Calculated properties

Task: estimate the harmonic transition-state theory on rev-vdW-DF2 result for the reaction Ni(iPr-dad)2* → Ni(iPr-dad)* + iPr-dad* on Ni/Si-terminated NiSi(111) precovered with 3.9 Cl per nm² (1.54 nm² cell, iPr-dad: 1,4-diisopropyl-1,4-diazabutadiene) (remark: this method missed its lab check on clean surfaces' barriers; the search may have missed a lower arrangement of the layer; may be too fast, as any rise to the separated fragments isn't counted).
Answer: log10 of the reactive sticking probability at 300 °C, assuming no blocking by the layer -9.3

Q: What does DFT-r2SCAN give for a single He atom inserted into amorphous Ta4N5 (in one cell, at the highest saddle of the easiest endless path, with nearby atoms Ta 1.88, N 2.10, Ta 2.11, Ta 2.28 Å away) (remark: a learned potential made the glass)?
A: The net Bader charge of the helium atom is -0.12 e, the approximate partial volume of He is 6.2 Å^3 and the maximum atomic displacement in the host (occurring for Ta) is 0.36 angstrom.

Q: What does DFT-PBEsol give for Ru at the coherent interface of Ir(111) with Ru(0001) (interfacial solute density of one atom per 0.77 nm², 1:1 surface cells in coincidence at 0°, ruthenium layer strained by 0.5% and 0.5%) (remark: the same calculation in r2SCAN missed its lab check; an idealized interface, with no sites tried inside the Ru; the conductor would break within itself first)?
A: The effect of solute on work of separation, per solute atom, Rice-Wang (positive = cohesion-enhancing, negative = embrittling), Ru-side fracture surface carrying the solute is 1.61 eV.

Task: estimate the rev-vdW-DF2 result for WCl5* on Si-terminated tetragonal WSi2(112) with I* preadsorbed at 5.6 nm⁻² (surface cell area 1.24 nm²) (remark: the layer has a lower arrangement that the search missed; may include a further rebuilding of the surface; a rough estimate, and no saddle; the path's top lies elsewhere).
Answer: energy cost of forcing the molecule through the layer, with respect to the gas 0.50 eV

Task: estimate the DFT-r2SCAN result for substitutional Se on the O site in beta-gallium sesquioxide [C2/m] (charge state +2, at the O site coordinated by 3 Ga at 1.84–1.94 Å) (remark: such values missed their lab check, which had only other elements).
Answer: initial-state Ga 2p core-level binding-energy shift relative to the perfect crystal (single atom 2.4 Å from the defect center, lower value of the 2 inequivalent sites at that distance) 0.93 eV, initial-state ΔE_B(Ga 2p) w.r.t. perfect crystal (one atom at r = 2.4 Å from defect center, higher-valued of 2 site types at this r) 1.26 eV, initial-state Ga 2p core-level binding energy shift relative to the pristine crystal for an atom 2.7 Å from the defect center 1.14 eV, initial-state Ga 2p core-level binding energy shift relative to the pristine crystal for an atom 3.0 Å from the defect center 1.02 eV, initial-state Ga 2p core-level binding-energy shift relative to the perfect crystal (single atom 3.1 Å from the defect center, lower value of the 2 inequivalent sites at that distance) 0.70 eV and initial-state ΔE_B(Ga 2p) w.r.t. perfect crystal (one atom at r = 3.1 Å from defect center, higher-valued of 2 site types at this r) 1.01 eV

Q: What does rev-vdW-DF2 give for CH2CH2OH on Ru(0001) at an initial Cp coverage of 1.9 nm⁻² (surface cell area 1.59 nm²) (remark: this method missed its lab check on clean surfaces; the clean surface's cell may differ in width)?
A: The coverage-induced change in adsorption energy from the clean surface (positive if weaker) is 0.16 eV.

Q: What does RPBE give for a single adsorbed Na atom on θ-TaN(0001) bearing a full NH layer at the next N positions (remark: the same calculation in r2SCAN+rVV10 missed its lab check on metal adatoms; an idealized termination)?
A: The adsorption energy referenced to the isolated gas-phase atom (negative if bound) is -0.959 eV.

Q: What does harmonic transition-state theory on optB88-vdW//rev-vdW-DF2 give for the reaction Al(CH3)2Cl* → Al(CH3)2* + Cl* on Al-terminated Al3Ti(110) precovered with 3.6 CH3CH(CH3)O per nm² (surface cell area 1.4 nm²) (remark: the same calculation in rev-vdW-DF2 missed its lab check on clean surfaces' barriers; the saddle has no imaginary mode on a rigid slab; the layer rearranges into a higher form than its reference, and a lower one may exist; any barrier to entering the layer is left out; may be too fast, as any rise to the separated fragments isn't counted)?
A: The log10 of the reactive sticking probability at 300 °C, assuming no blocking by the layer is -1.5.

Task: estimate the DFT-r2SCAN result for the In-vacancy pair (In_Zn–Va_Zn) in wurtzite zinc monoxide (total magnetic moment 1 μB for q = 0 and 0 μB for q = -1) (remark: such values missed their lab check).
Answer: spectral width of the emission at T = 0 K (e⁻ capture, initial q = 0) 0.31 eV

Q: What does DFT-r2SCAN give for a missing indium atom near the interface of In0.5Ga0.5As coherently grown on InP(001) (5.1 Å into the In0.5Ga0.5As from interface 1, at a site bonded to 4 As, Fermi level at the VBM of In0.5Ga0.5As, against tetragonal In) (remark: one site in one model; not checked against measurements)?
A: The defect formation energy in charge state -1 is 3.57 eV, the defect formation energy in charge state -2 is 3.75 eV and the defect formation energy in charge state -3 is 4.15 eV.

Task: estimate the RPBE//r2SCAN+rVV10 result for the reaction SiHCl3(g) + H* → SiHCl2* + HCl(g) (exchange with a surface group; the two bonds swap partners) at a surface Ge atom on hydrogen-passivated germanium (001) surface with 2×1 periodicity (2.56 nm² surface cell) (remark: not checked against measurements).
Answer: E_ads of the unreacted molecule (negative = bound) 0.41 eV, energy of the separated products relative to the separated reactants 0.76 eV, reaction energy from separated reactants to adsorbed products, before desorption 1.06 eV and desorption energy of the gaseous product -0.29 eV

Task: estimate the DFT-r2SCAN result for boundary diffusion of F along the Σ13 (510)[001] symmetric tilt GB in body-centered cubic Mo (remark: this method missed its lab check).
Answer: barrier to interstitial diffusion of F along [001] 0.51 eV and barrier to interstitial diffusion of F along [1-50] 2.97 eV

Task: estimate the harmonic transition-state theory on rev-vdW-DF2 result for the reaction Al(CH2CHCH2)(CH3)* → Al(CH2CHCH2)* + CH3* on Al-terminated NiAl(100) (remark: this method missed its lab check on barriers).
Answer: lg(k_fwd/s⁻¹) at 200 °C 8.1, lg(k_fwd/s⁻¹) at 300 °C 8.8, lg(k_fwd/s⁻¹) at 400 °C 9.3 and log10 of the reverse rate constant in s⁻¹ at 300 °C, per site at unit coverages 5.1

Q: What does RPBE//rev-vdW-DF2 give for Al(N(CH3)2)2I adsorbed on Al/Cu-terminated θ-CuAl2(101) (remark: the same calculation in rev-vdW-DF2 missed its lab check)?
A: The adsorbate binding energy (negative = attractive) is -0.89 eV and the energy of formation from Al(s), CH4(g), NH3(g), HI(g) and H2(g) is 2.40 eV.

Task: estimate the DFT-PBEsol result for Sr-substituted polar orthorhombic Hf0.5Zr0.5O2 with Sr on 3.12% of cation sites and 1.56% of the O sites vacant to compensate it (uniform switching through the tetragonal structure, (111) film, ε_biax = -2%, one quasirandom Zr16Hf15SrO63 cell) (remark: not checked against measurements; the tetragonal structure is distorted).
Answer: ΔE_sw (switching barrier) 51.0 meV per formula unit, ΔE between final and initial polarization states, E_final − E_initial, with dopants kept on their original sites 37.6 meV per formula unit and half the switched polarization along c 52.7 μC cm⁻²

Q: What does LAK with a full core hole on r2SCAN geometries give for an O atom (of a hydroxyl; neighbours Ga at 1.88 Å (which has 4 O), Ga at 1.88 Å (4 O); H at 1.015 Å; 1.01 Å from the defect) at interstitial H (charge +1; as a hydroxyl; nearest metals Ga at 2.4 Å, Ga at 2.6 Å, Zn at 2.6 Å, Ga at 2.6 Å and Zn at 3.2 Å) in amorphous oxide of Ga and Zn in the atomic ratio 2:1 (broadened by 1 eV, energy scale aligned to the experimental peak of ZnO) (remark: such values missed their lab check; a learned potential made the glass)?
A: The E_onset (O K-edge, σ = 0.25 Mb) is 534.42 eV, the O K-edge absorption centroid position in the 528–548 eV window is 539.75 eV and the energy position E_max of the only O K-edge XAS maximum is 539.3 eV.